compound & symmetry & case & functional & result \\
\hline
Li$_2$PbHfSe$_4$ & Pmm2 & - & PBEsol & a-axis lattice constant 3.887 Å; lattice constant b 5.400 Å; cell parameter along the c axis 8.709 Å; calculated density 6.500 g cm⁻³; mean distance to the closest neighbouring atom 2.689 Å; distance from selenium to the closest atom in its first coordination shell 2.624 Å \\
NdZn$_2$Si$_2$ & I4/mmm & at 2 GPa & PBEsol & a-axis lattice constant 4.037 Å; cell parameter along the c axis 10.38 Å; calculated density 6.505 g cm⁻³; mean distance to the closest neighbouring atom 2.539 Å; distance from zinc to the closest atom in its first coordination shell 2.472 Å; d$_{max}$ from Zn to its first coordination shell 2.472 Å \\
Ge$_2$Y$_2$Te$_5$ & P$\bar{3}$m1 & -1.5% biaxial strain in the (0001) plane & rVV10 & a-axis lattice constant 4.299 Å; cell parameter along the c axis 17.76 Å; calculated density 5.614 g cm⁻³; mean distance to the closest neighbouring atom 3.016 Å; distance from yttrium to the closest atom in its first coordination shell 2.984 Å; d$_{max}$ from Y to its first coordination shell 3.237 Å \\
RuNiCu$_3$ & I4mm & -1.6% biaxial strain in the (110) plane & r2SCAN & a-axis lattice constant 2.532 Å; cell parameter along the c axis 18.16 Å; calculated density 10.01 g cm⁻³; mean distance to the closest neighbouring atom 2.472 Å; distance from nickel to the closest atom in its first coordination shell 2.435 Å; d$_{max}$ from Ni to its first coordination shell 2.532 Å \\